First-principles data

At the PBE+SOC level, ScTaC2 [R-3m] shows a density of states within about 0.4 eV of the Fermi level of 0.155 states/eV per atom.